Simulation summary

[scalar-relativistic r2SCAN] Ar + Cr system (two neutral atoms in free space), lowest electronic state located, positive if the negative end points away from Cr: dipole moment with the atoms 1.1 Å apart = 1.13 D, dipole moment with the atoms 1.2 Å apart = 1.23 D, dipole moment with the atoms 1.3 Å apart = 1.00 D, dipole moment with the atoms 1.4 Å apart = 0.60 D, dipole moment with the atoms 1.5 Å apart = 0.08 D, dipole moment with the atoms 1.6 Å apart = -0.60 D
[PBE0-D3(BJ)] gaseous Al(CH3CH(CH2)CH3)F2: molecular dipole = 2.67 D, HOMO level = -8.41 eV, calculated H-L gap = 7.65 eV, zero-point energy = 332.2 kJ/mol, standard absolute entropy, 298 K = 394 J/(mol K)
[ωB97X-D3(BJ)] gaseous Hf(OSi(NH2)3)Cp2Cl: net dipole moment = 2.54 D
[ωB97M-V without VV10//ωB97X-D3(BJ)] gaseous OSiMe3, name: trimethylsiloxyl radical: net dipole moment = 2.23 D
[ωB97X-D3(BJ)] gaseous Al(C2H5)2I: net dipole moment = 2.23 D
[PBE0-D3(BJ)] gaseous BiH2(hmds), hmds: bis(trimethylsilyl)amido: permanent electric dipole moment = 1.29 D, energy of the highest occupied molecular orbital = -6.66 eV, calculated H-L gap = 5.78 eV, ZPE = 634.0 kJ/mol, S⦵(298 K) = 577 J/(mol K), harmonic vibrational frequency of the most intense IR band = 1792 cm-1
[ωB97X-D3(BJ)] gaseous IrH(C2H4)CpCl: net dipole moment = 5.58 D
[PBE0-D3(BJ)] gaseous Pt(CH3)2(cod), cod: 1,5-cyclooctadiene: molecular dipole = 3.68 D, HOMO level = -6.27 eV, calculated H-L gap = 5.40 eV, zero-point energy = 673.0 kJ/mol, standard absolute entropy, 298 K = 458 J/(mol K)
[PBE0-D3(BJ)] gaseous NbF5(OMe2): permanent electric dipole moment = 4.71 D, energy of the highest occupied molecular orbital = -9.37 eV, calculated H-L gap = 6.84 eV, ZPE = 246.6 kJ/mol, S⦵(298 K) = 458 J/(mol K), harmonic vibrational frequency of the most intense IR band = 679 cm-1
[ωB97X-D3(BJ)] gaseous MoO(OSi(OH)(OSiH3)2)F3: net dipole moment = 3.17 D
[scalar-relativistic r2SCAN] V + Hf system (two neutral atoms in free space), lowest electronic state located, positive if the negative end points away from Hf: dipole moment with the atoms 0.3 Å apart = 1.55 D, dipole moment with the atoms 0.35 Å apart = 2.72 D, dipole moment with the atoms 0.4 Å apart = 2.01 D, dipole moment with the atoms 0.45 Å apart = 0.45 D, dipole moment with the atoms 0.5 Å apart = -1.16 D, dipole moment with the atoms 0.6 Å apart = -2.42 D
[ωB97X-D3(BJ)] gaseous MoO(N(CH3)2)Cl2: net dipole moment = 5.74 D
[scalar-relativistic r2SCAN] As + W system (two neutral atoms in free space), lowest electronic state located, positive if the negative end points away from W: dipole moment with the atoms 0.8 Å apart = -0.26 D, dipole moment with the atoms 0.9 Å apart = -0.22 D, dipole moment with the atoms 1 Å apart = -0.15 D, dipole moment with the atoms 1.1 Å apart = -0.07 D, dipole moment with the atoms 1.2 Å apart = -1.17 D, dipole moment with the atoms 1.3 Å apart = -1.37 D
[ωB97X-D3(BJ)] gaseous Rh(CH3N(CH3)NH)(CO)2: net dipole moment = 4.30 D
[rev-vdW-DF2] gaseous Rh4F20, from the crystal with space group P21/c, 2 formula units per primitive cell (remark: a free molecule has an imaginary mode; a free molecule's electronic state is unsure): permanent electric dipole moment (μ) = 0.00 D, lowest normal-mode frequency (harmonic) = 19 cm-1, average Rh–F bond length = 1.901 angstrom
[PBE0-D3(BJ)] gaseous SnH3(OH): permanent electric dipole moment = 1.69 D, energy of the highest occupied molecular orbital = -8.26 eV, calculated H-L gap = 7.51 eV, ZPE = 86.5 kJ/mol, S⦵(298 K) = 287 J/(mol K), harmonic vibrational frequency of the most intense IR band = 1935 cm-1